Q: What does DFT-r2SCAN give for molybdenum telluride (MoTe) in P6₃/m, no. 176?
A: The E_form is -0.28 eV/atom.

Task: estimate the r2SCAN+rVV10 result for platinum hafnium sulfide (PtHfS₄) in P3̄m1, no. 164.
Answer: E_form -1.12 eV/atom

Q: What does r2SCAN+U give for MnTiVO4 in P4122?
A: The E_form is -2.67 eV/atom.

Q: What does DFT-r2SCAN give for TiTaNb₂ intermetallic in Fm3̄m, no. 225?
A: The E_form is 0.05 eV/atom.

Q: What does DFT-r2SCAN give for nickel scandium nitride (NiSc₆N₄) in I4/mmm, no. 139?
A: The E_form is -1.67 eV/atom.

Q: What does r2SCAN+D4 give for C₁₂H₁₄BN in P1, no. 1?
A: The E_form is 0.04 eV/atom.

Task: estimate the r2SCAN+rVV10 result for Hf₈Ga₇N₈S₂Cl₄ in P3̄, no. 147.
Answer: E_form -1.54 eV/atom

Q: What does r2SCAN+rVV10 give for Bi₂BaLi₂KTe₂ in P4mm, no. 99?
A: The E_form is -1.06 eV/atom.

Task: estimate the DFT-r2SCAN result for hafnium nitride (Hf₁₉N₁₈) in R3̄, no. 148.
Answer: E_form -1.84 eV/atom

Task: estimate the DFT-r2SCAN result for ThBe₂GeN₄ in I4̄2m, no. 121.
Answer: E_form -0.93 eV/atom

Task: estimate the r2SCAN+rVV10 result for magnesium zirconium nitride (Mg₃Zr₄N₇) in C2/m, no. 12.
Answer: E_form -1.72 eV/atom

Task: estimate the DFT-r2SCAN result for barium gallium germanide (Ba₃Ga₂Ge₄) in C2/m, no. 12.
Answer: E_form -0.61 eV/atom